Calculated properties

| crystal | space group | case | theory | remark | result |
|---|---|---|---|---|---|
| RuCo3Si4 | R3 | - | DFT-PBEsol | - | density of electronic states g(E) within roughly 0.2 eV on either side of the Fermi level 0.625 states/eV per atom; DOS spin polarization near EF -32.68 %; maximum spin magnetic moment on a single atom 0.253 Bohr magnetons |
| LaInSb | I4_1md | - | DFT (LDA) | - | density of electronic states g(E) within roughly 0.2 eV on either side of the Fermi level 0.453 states/eV per atom |
| K2OsBr6 | Fm-3m | uniaxial [001] strain of -1% | DFT-PBEsol | - | density of electronic states g(E) within roughly 0.2 eV on either side of the Fermi level 0.523 states/eV per atom; DOS spin polarization near EF -94.93 %; maximum spin magnetic moment on a single atom 1.392 Bohr magnetons; energy relative to the unstrained structure 0.130 meV/atom; tension-positive uniaxial stress -0.119 GPa |
| Cs2ZrPAs | Immm | - | DFT-PBEsol | doubtful: it relaxed to a cell whose proportions differ from the given one's by over 8% | density of electronic states g(E) within roughly 0.2 eV on either side of the Fermi level 1.144 states/eV per atom |
| WV3Si2Ge2 | Pm | [010]–[100] shear strain: +3% | optB88-vdW | - | density of electronic states g(E) within roughly 0.2 eV on either side of the Fermi level 0.650 states/eV per atom; energy relative to the unstrained structure -0.016 meV/atom; shear stress τ 0.072 GPa |
| HfZr3N4 | Cmmm | [100]–[001] shear strain: +1.12% | DFT-PBEsol | - | density of electronic states g(E) within roughly 0.2 eV on either side of the Fermi level 0.331 states/eV per atom; energy relative to the unstrained structure 1.105 meV/atom; shear stress τ 2.720 GPa |
| AgIn2Sn | R3m | - | DFT-PBEsol | - | density of electronic states g(E) within roughly 0.2 eV on either side of the Fermi level 0.426 states/eV per atom |
| 1H-CaAlSi | - | - | PBE+rVV10L | - | density of electronic states g(E) within roughly 0.2 eV on either side of the Fermi level 0.346 states/eV per atom; mean Fermi velocity ⟨vF⟩ 6.538 10⁵ m/s |
| TaW2N3 | P-3m1 | - | DFT-PBEsol | - | density of electronic states g(E) within roughly 0.2 eV on either side of the Fermi level 0.479 states/eV per atom |
| HfZrPdAl | F-43m | - | DFT-PBEsol | - | density of electronic states g(E) within roughly 0.2 eV on either side of the Fermi level 1.555 states/eV per atom; mean Fermi velocity ⟨vF⟩ 2.278 10⁵ m/s |
| Nb4Sb2O | P-6m2 | - | LDA (VWN) | doubtful | density of electronic states g(E) within roughly 0.2 eV on either side of the Fermi level 0.305 states/eV per atom |
| MnS | P6_3/mmc | - | DFT-PBE | doubtful | density of electronic states g(E) within roughly 0.2 eV on either side of the Fermi level 0.066 states/eV per atom |
| TiWN | P31m | -2.4% equibiaxial strain in (0001) | DFT (LDA) | - | density of electronic states g(E) within roughly 0.2 eV on either side of the Fermi level 0.409 states/eV per atom |
| Ag6AlSn | Pmm2 | - | DFT (LDA) | - | density of electronic states g(E) within roughly 0.2 eV on either side of the Fermi level 0.267 states/eV per atom |
| NaTiNBr | R3m | +1% biaxial strain in the (11-20) plane | DFT-PBE | - | density of electronic states g(E) within roughly 0.2 eV on either side of the Fermi level 0.328 states/eV per atom; mean Fermi velocity ⟨vF⟩ 1.831 10⁵ m/s; DOS spin polarization near EF 55.49 %; maximum spin magnetic moment on a single atom 1.027 Bohr magnetons |
| Ag2Ga | P-62m | - | DFT-PBEsol | doubtful | density of electronic states g(E) within roughly 0.2 eV on either side of the Fermi level 0.280 states/eV per atom |
| RuCuAl4 | P4/mmm | - | DFT-PBEsol | - | density of electronic states g(E) within roughly 0.2 eV on either side of the Fermi level 0.345 states/eV per atom |
| NbSnS4 | P-3m1 | - | PBE+D3(BJ) | - | density of electronic states g(E) within roughly 0.2 eV on either side of the Fermi level 0.368 states/eV per atom |
| AlSi2O6 | C222 | -2% equibiaxial strain in (001) | DFT-PBEsol | - | density of electronic states g(E) within roughly 0.2 eV on either side of the Fermi level 0.683 states/eV per atom; energy relative to the unstrained structure 3.368 meV/atom; avg. in-plane stress (+ = tension) -1.563 GPa |
| Lu2FeCoC2 | Pmmm | (100) in-plane biaxial strain of +2.4%, no out-of-plane cell relaxation | DFT-PBEsol | doubtful: the average over energy may be far from the value at the Fermi level itself, and can even change the other way | density of electronic states g(E) within roughly 0.2 eV on either side of the Fermi level 0.660 states/eV per atom |
| Na6SiO | P-6m2 | - | DFT-PBEsol | - | density of electronic states g(E) within roughly 0.2 eV on either side of the Fermi level 0.312 states/eV per atom |
| GePb2C2 | R3m | at 1.5 GPa | DFT-PBE | - | density of electronic states g(E) within roughly 0.2 eV on either side of the Fermi level 0.338 states/eV per atom |
| CePdGa6 | P4/mmm | -1% equibiaxial strain in (100) | DFT-r2SCAN | doubtful: the average over energy may be far from the value at the Fermi level itself, and can even change the other way | density of electronic states g(E) within roughly 0.2 eV on either side of the Fermi level 0.669 states/eV per atom |
| ScTaV2Re2 | Imm2 | [001]–[010] shear strain: +2.25% | optB88-vdW | - | density of electronic states g(E) within roughly 0.2 eV on either side of the Fermi level 0.485 states/eV per atom; energy relative to the unstrained structure 2.104 meV/atom; shear stress τ 1.840 GPa |
| Nb3Rh | Pm-3n | -0.8% biaxial strain in the (001) plane | WC | - | density of electronic states g(E) within roughly 0.2 eV on either side of the Fermi level 0.781 states/eV per atom |
| HfTiSi4 | Amm2 | uniaxial [100] strain of -1.2% | DFT (LDA) | - | density of electronic states g(E) within roughly 0.2 eV on either side of the Fermi level 0.233 states/eV per atom |
| In2BSb3 | I-4m2 | - | DFT (LDA) | - | density of electronic states g(E) within roughly 0.2 eV on either side of the Fermi level 0.122 states/eV per atom; G_VRH 25.21 GPa; Hill-averaged Young's modulus 66.04 GPa; C11 85.52 GPa; C12 39.52 GPa; C13 44.30 GPa |
| Ti4CN3 | Cmmm | +0.8% equibiaxial strain in (010) | DFT-PBEsol | - | density of electronic states g(E) within roughly 0.2 eV on either side of the Fermi level 0.362 states/eV per atom; energy relative to the unstrained structure 2.465 meV/atom; avg. in-plane stress (+ = tension) 5.313 GPa |
| TiVMoSi6 | P2 | - | DFT-PBEsol | - | density of electronic states g(E) within roughly 0.2 eV on either side of the Fermi level 0.401 states/eV per atom |
| Nb2W5 | C2/m | +2% uniaxial strain along [100] | DFT-r2SCAN | - | density of electronic states g(E) within roughly 0.2 eV on either side of the Fermi level 0.414 states/eV per atom; energy relative to the unstrained structure 5.641 meV/atom; tension-positive uniaxial stress 4.942 GPa |
| Pd | I4/mmm | - | revPBE | - | density of electronic states g(E) within roughly 0.2 eV on either side of the Fermi level 1.491 states/eV per atom; mean Fermi velocity ⟨vF⟩ 4.230 10⁵ m/s |
| SiGe | P6_3/mmc | - | optB88-vdW | - | density of electronic states g(E) within roughly 0.2 eV on either side of the Fermi level 0.391 states/eV per atom; mean Fermi velocity ⟨vF⟩ 11.10 10⁵ m/s; G_VRH 23.21 GPa; Hill-averaged Young's modulus 61.66 GPa; ΔE (vs. P3m1 phase) 410.5 meV/atom |